Computed values

compound	system	method	remark	result
BAs (F-43m) with 6.25% of the B atoms replaced by Zn (2.3×10²¹ cm⁻³)	non-SOC calculation, ordered array of neutral impurities, host at its undoped r2SCAN lattice constants	LAK on r2SCAN geometries	the same calculation in HSE06 missed its lab check	computed bandgap shift of the undoped host with the same number of holes and a uniform compensating background 0.036 eV; m*$_{opt}$ (undoped host + jellium, same hole concentration) 0.389 m_e; unscreened Drude plasma frequency of the pure host with equivalent jellium-compensated hole doping 2.84 eV
AlSb (F-43m) with 6.25% of the Al atoms replaced by Zn (1.1×10²¹ cm⁻³)	periodic dopant array, charge state q = 0, cell fixed to the undoped r2SCAN+rVV10 lattice, no SOC	DFT-r2SCAN	the same calculation in HSE06 missed its lab check	computed bandgap shift of the undoped host with the same number of holes and a uniform compensating background 0.034 eV; m*$_{opt}$ (undoped host + jellium, same hole concentration) 0.446 m_e; unscreened Drude plasma frequency of the pure host with equivalent jellium-compensated hole doping 1.82 eV
In$_2$O$_3$ in the Ia-3 structure with 3.12% substitution of In by P (9.5×10²⁰ cm⁻³)	uncharged dopants in a regular array, each next to 6 oxygen atoms, r2SCAN lattice as before doping, point symmetry 2 at the dopant, SOC ignored	HSE06 on r2SCAN geometries	this method missed its lab check	computed carrier-induced bandgap shift at matched electron density (undoped host, uniform neutralising background) -0.215 eV; absorption-edge blueshift for the pristine host with as many added electrons and a uniform compensating background 1.595 eV; optical effective mass for the same electron doping modelled by a uniform neutralising background instead of dopants 0.426 m_e; Drude plasma frequency of the pristine host with the same electron concentration and a uniform compensating background 2.48 eV
hexagonal InN (P63mc) with C substituting for 6.25% of the In atoms (2.0×10²¹ cm⁻³)	periodic neutral dopants, r2SCAN lattice of the undoped material, dopant site symmetry m, SOC not included	LAK on r2SCAN geometries	the same calculation in HSE06 missed its lab check; the host is distorted throughout the cell	computed carrier-induced bandgap shift at matched electron density (undoped host, uniform neutralising background) -0.041 eV; absorption-edge blueshift for the pristine host with as many added electrons and a uniform compensating background 2.250 eV; optical effective mass for the same electron doping modelled by a uniform neutralising background instead of dopants 0.556 m_e; Drude plasma frequency of the pristine host with the same electron concentration and a uniform compensating background 2.23 eV